Cs2Li2ZrSe4 (C222) / DFT-r2SCAN / formation energy -1.55 eV/atom